- GaAlAs2 (space group P-4m2), aluminum-site silicon, +2% biaxial strain in the (001) plane, 1/8 doping: PBE+D3 (remark: doubtful: it includes the strain energy of another functional's geometry) ΔE_sub 1.71 eV
- SiGe (space group P-6m2), silicon-site gallium (next to 4 Si), on 1 of 16 sublattice sites: PET-OMat-S (machine-learned potential) ΔE_sub 0.30 eV
- ZnGeN2 (space group R3m), nitrogen-site oxygen (next to 3 Ge and 1 Zn), on 1 of 14 sublattice sites: PBE+D3 (remark: doubtful: it includes the strain energy of another functional's geometry) ΔE_sub -0.87 eV
- CoNiSi4 (space group R-3m), Cu substituting for Si (10-fold site), 1 in 16: PET-OMAD-S (machine-learned potential) ΔE_sub 1.09 eV
- Cd2SeTe (space group P3m1), tellurium-site antimony, on 1 of 9 sublattice sites: r²SCAN (remark: doubtful: it includes the strain energy of another functional's geometry) ΔE_sub 1.76 eV
- NiAsSe (space group P213), selenium-site tellurium, on 1 of 8 sublattice sites: MACE-MPA-0 (machine-learned potential) ΔE_sub 0.43 eV
- TaNbAl6 (space group C2/m), aluminum-site gallium (next to 8 Al, 2 Nb and 2 Ta), on 1 of 18 sublattice sites: LDA (remark: doubtful: it includes the strain energy of another functional's geometry) ΔE_sub 0.01 eV
- WMoSSe3 (space group P3m1), selenium-site phosphorus (site 2 of 3), on 1 of 12 sublattice sites: PET-OMat-S+D3(BJ) (machine-learned potential) ΔE_sub 0.80 eV
- HfPtS2Se2 (space group Imm2), hafnium-site bismuth, on 1 of 4 sublattice sites: PET-OMAD-S (machine-learned potential) ΔE_sub 3.80 eV
- HfZrCN (space group R3m), hafnium-site titanium, on 1 of 7 sublattice sites: r2SCAN+SOC (remark: doubtful: it includes the strain energy of another functional's geometry) ΔE_sub 0.44 eV
- β-MoGe2, molybdenum-site titanium, +1% biaxial strain in the (001) plane, 1/9 doping: PBE (remark: doubtful: it includes the strain energy of another functional's geometry) ΔE_sub -0.56 eV
- W3GeSi5 (space group Fmm2), Mo substituting for W (next to 1 Ge and 9 Si), 1 in 9: PBE (remark: doubtful: it includes the strain energy of another functional's geometry) ΔE_sub -0.49 eV